Calculated properties

* interstitial H near the interface of HfO<sub>2</sub>/SiO<sub>2</sub> on Si(001), upper (001) Si/SiO<sub>2</sub> face, interface 1, 0.7 Å into Si, bonded to 2 Si (charge +1) or 1 Si (charge -1): TASK (remark: one site in one model; a metastable level in HSE06; the same calculation in HSE06 missed its lab check) transition level above valence band of Si (+1/0) 0.72 eV, transition level above valence band of Si (0/-1) 0.81 eV
* near-interface H interstitial in Si<sub>4</sub>O<sub>5</sub>N<sub>2</sub>/Si(001), 0.1 Å on the Si side of interface 1, coordinated by 1 N at charge +1 and by 1 Si at charge -1: hybrid DFT (HSE06) (remark: one site in one model; one charge is only metastable; this method missed its lab check) transition level above valence band of Si (+1/0) 1.40 eV, transition level below conduction band of Si (+1/0) -0.27 eV, transition level above valence band of amorphous Si4O5N2 (+1/0) 3.89 eV, transition level below conduction band of amorphous Si4O5N2 (+1/0) 2.11 eV
* near-interface dangling-bond defect on a Si atom bonded to three O atoms, in SiO<sub>2</sub> on (111) silicon (model 2), 1.2 angstroms inside the SiO<sub>2</sub> (amorphous) from interface 1: hybrid DFT (HSE06) (remark: one site in one model; this method missed its lab check) transition level above valence band of Si (+1/0) 0.28 eV, transition level below conduction band of Si (+1/0) 0.85 eV, transition level above valence band of amorphous SiO2 (+1/0) 4.05 eV, transition level below conduction band of amorphous SiO2 (+1/0) 3.42 eV
* O vacancy near the interface of Hf<sub>0.5</sub>Zr<sub>0.5</sub>O<sub>2</sub>/SiO<sub>2</sub> on the Si(001) substrate, 1.8 Å into the amorphous Hf0.5Zr0.5O2 from interface 3, the second interface of SiO2 with Hf0.5Zr0.5O2, at a site bonded to 1 Hf + 1 Si: TASK (remark: one site in one model; one charge is only metastable; not converged with the cell's size; a lower structure may be missing; the same calculation in HSE06 missed its lab check) transition level above valence band of Si (+2/0) -0.93 eV
* vacant N site near the junction of Si<sub>3</sub>N<sub>4</sub> with the (111) surface of Si, at a depth of 3.6 Å in amorphous Si<sub>3</sub>N<sub>4</sub> from interface 2, 3-fold coordinated by Si: TASK (remark: one site in one model; one charge is only metastable; includes a wider rearrangement of the stack; the carrier is trapped on other atoms nearby; its rebonding leaves an atom further out short of a bond; not converged with the cell's size; the same calculation in HSE06 missed its lab check) transition level above valence band of Si (+2/+1) -1.05 eV
* vacant N site near the junction of Si<sub>2</sub>N<sub>2</sub>O with the (001) surface of Si, at a depth of 2.6 Å in amorphous Si<sub>2</sub>N<sub>2</sub>O from interface 2, 3-fold coordinated by Si: DFT (r2SCAN) (remark: one site in one model; the defect moves or rebonds away from this site; a lower state of another sort isn't counted; the same calculation in HSE06 missed its lab check) transition level above valence band of Si (+1/0) 0.58 eV
* vacant O site near the junction of HfO<sub>2</sub> with the (001) surface of Si, 1.0 Å into the amorphous HfO2 from interface 2, the lower (001) face of Si against HfO2, at a site bonded to 1 Hf + 1 Si: DFT (r2SCAN) (remark: one site in one model; one charge is only metastable; the same calculation in HSE06 missed its lab check) transition level above valence band of Si (+1/0) -0.16 eV